chalcopyrite AgAlSe2 [I-42d], Br on Se's site
functional: HSE06 hybrid DFT
trap level E_t − E_v (+/0): 2.27 eV
trap depth E_c − E_t (+/0): 0.03 eV